First-principles data

HSE06@PBE predicts that a two-dimensional structure of Bi<sub>2</sub>Sb<sub>2</sub>S<sub>3</sub>Te<sub>2</sub>Se has a calculated smallest direct gap of 1.343 eV. AM05 gives stannic oxide (SnO<sub>2</sub>) in #137 (on the lattice of ZrO2) a calculated smallest direct gap of 0.777 eV. In the lab, SnO2 (P42/mnm) shows a band gap of 3.5 eV (n-type electrode). HSE06@PBE predicts that W<sub>3</sub>MoTe<sub>8</sub> in #25 has a calculated smallest direct gap of 1.294 eV. DFT-LDA predicts that Ca<sub>3</sub>NBi in #221 (on the lattice of Sr3NBi) (remark: doubtful: the gap is so narrow that the bands may be crossed or inverted) has a calculated smallest direct gap of 0.056 eV. B3LYP gives GeO2 in P6422 (on the lattice of TiO2) a calculated smallest direct gap of 3.552 eV. Experimentally, unstrained GeO2 (rutile, P42/mnm) has a band gap of 4.68 eV. HSE06+D3(BJ)-ATM gives Na2MgC2O6 in R-3 (at 5 GPa) a calculated smallest direct gap of 6.726 eV. PBE0@PBE gives δ-H<sub>3</sub>AlO<sub>3</sub> (-2% biaxial strain in the (001) plane) a calculated smallest direct gap of 8.624 eV. HSE06 hybrid DFT gives SnGeS2 in Pmc21 (on the lattice of SnGeSe2) a calculated smallest direct gap of 2.134 eV.